According to HSE06, the (110) tetragonal Al₄Ni surface (I4/mmm, No. 139) (5.9 Å slab) (remark: doubtful: it includes the strain energy of another functional's geometry) has a surface energy of 1.37 J/m2.

According to B3PW91, Hg substituting for Zn in Be3ZnO4 (I-42m) (1 in 4) has a theoretical widest gap near the Fermi level of 4.833 eV and a theoretical gap between filled and empty levels of 4.833 eV.

According to HSE06, orthorhombic CrGaSe₃ (Cmc2₁, No. 36) has a largest spin moment on one atom of 3.167 μB.

According to PBEsol, IrIn2BiO8 (Cmmm) (remark: not the ground state) has a longitudinal speed of sound in a polycrystal of 5.452 km/s, a transverse speed of sound in a polycrystal of 2.775 km/s and an elastic Debye temperature of 396.5 K.